Simulation summary

[LAK] Pb₂MnO₄ (P4̄2₁c): Mn spin moment = 2.56 μB